Simulation summary

formula  symmetry  case  theory  result
GeSi2N4  Imma  neutral N vacancy (next to 2 Ge and 2 Si), 28-atom cell, from the pure elements  SevenNet-0 (machine-learned potential)  formation enthalpy 3.22 eV
tetragonal CuO(101) surface  P42/mmc  thickness t = 7.6 Å  r2SCAN  surface energy per unit area 0.83 J/m^2